According to HSE06-D3//r2SCAN+rVV10, NH on Si₀.₅Ge₀.₅(100)-(2×1):H, one H on every dimer atom (coverage 0.82 per nm², reacted: NH2 (with H from the surface, on Si)) (remark: not checked against measurements; one random arrangement of the alloy; other products may be lower) has a reactive adsorption energy from the gas (negative if exothermic) of -4.77 eV.
According to r2SCAN+rVV10, BCl₃ on amorphous Al₂O₃ (7.2 F per nm²) (coverage 0.90 per nm², reacted: split into BCl2 (on O) and Cl (on Al), 1 B-Cl bond opened) (remark: not checked against measurements; one small patch, and a learned potential made the glass; the surface is metastable, as it has a lower form; other products may be lower) has a reactive adsorption energy from the gas (negative if exothermic) of -2.09 eV.
According to RPBE-D3//r2SCAN+rVV10, benzaldehyde adsorbed on Si(100)-(2×1), with one H on each dimer atom (coverage 0.85 per nm², reacted: C7H7O (with H from the surface, on Si)) (remark: not checked against measurements; other products may be lower) has a reactive adsorption energy from the gas (negative if exothermic) of -1.40 eV.
According to r2SCAN+rVV10, CO₂(ads) on a-SiO₂, Si-CH₃ site density 4.1 /nm² (coverage 0.69 per nm², reacted: C2H3O2 (with CH3 from the surface, on Si)) (remark: not checked against measurements; one small patch, and a learned potential made the glass; other products may be lower) has a reactive adsorption energy from the gas (negative if exothermic) of -0.82 eV.
At the RPBE-D3//r2SCAN+rVV10 level, Ta(NMe2)5 adsorbed on bare Ge(100), with buckled dimers (p(2×2)) (coverage 0.78 per nm², reacted: split into TaC8H24N4 (on Ge) and C2H6N (on Ge), 1 Ta-N bond opened) (remark: the same calculation in r2SCAN+rVV10 missed its lab check; other products may be lower) shows a reactive adsorption energy from the gas (negative if exothermic) of -1.43 eV.
At the vdW-DF2 level, the AsH₃ adsorption complex on clean Ru(0001) (coverage 0.99 per nm², reacted: split into As (on Ru) and 3 × H (on Ru), 3 As-H bonds opened) (remark: the same calculation in r2SCAN+rVV10 missed its lab check; other products may be lower) shows a reactive adsorption energy from the gas (negative if exothermic) of -3.01 eV.
At the rev-vdW-DF2//r2SCAN+rVV10 level, SiMe2(NMe2)2 adsorbed on bare β-Ga2O3(010) (coverage 0.73 per nm², reacted: split into SiC4H12N (on Ga and O) and C2H6N (on Ga), 1 Si-N bond opened) (remark: not checked against measurements; the surface is metastable, as it has a lower form; other products may be lower) shows a reactive adsorption energy from the gas (negative if exothermic) of -3.64 eV.
According to HSE06-D3//r2SCAN+rVV10, CoCp2 adsorbed on bare AlN(10-10) (coverage 1.08 per nm², reacted: split into CoC10H8 (on Al and N) and 2 × H (on N), 3 Co-C and 2 C-H bonds opened) (remark: not checked against measurements; other products may be lower) has a reactive adsorption energy from the gas (negative if exothermic) of -3.90 eV.
According to RPBE, clean RuAl(110) with adsorbed F₂ (coverage 1.00 per nm², reacted: split into 2 × F (on Al and Ru), 1 F-F bond opened) (remark: the same calculation in r2SCAN+rVV10 missed its lab check) has a reactive adsorption energy from the gas (negative if exothermic) of -6.57 eV.
According to rev-vdW-DF2//r2SCAN+rVV10, HfCp(NMe2)3 adsorbed on hydroxylated anatase TiO2(001), with 4.7 terminal OH per nm² (coverage 0.78 per nm², reacted: HfC11H24N3 (with H from the surface, on O)) (remark: not checked against measurements; the real surface's reconstruction is left out; other products may be lower) has a reactive adsorption energy from the gas (negative if exothermic) of -1.56 eV.
According to ωB97M-V//r2SCAN+rVV10, F₂ on am-InGaZnO₄ with a surface OH concentration of 6.9×10¹⁴ cm⁻² (coverage 0.86 per nm², reacted: split into F (on Ga and Zn) and F (on Ga), 1 F-F bond opened) (remark: not checked against measurements; one small patch, and a learned potential made the glass; the surface is metastable, as it has a lower form) has a reactive adsorption energy from the gas (negative if exothermic) of -3.75 eV.
At the ωB97M-V//r2SCAN+rVV10 level, SiH₃Cl on am-HfO₂ with a surface OH concentration of 6.7×10¹⁴ cm⁻² (coverage 0.84 per nm², reacted: split into SiH3 (on O) and Cl (on Hf), 1 Si-Cl bond opened) (remark: not checked against measurements; one small patch, and a learned potential made the glass; other products may be lower) shows a reactive adsorption energy from the gas (negative if exothermic) of -1.57 eV.